| Formula | Symmetry | Case | Method | Average electron effective mass [m0] |
|---|---|---|---|---|
| LaCuOSe | P4/nmm | -1.5% biaxial strain in the (110) plane, other dimensions held | r²SCAN+D3(BJ) | 0.54 |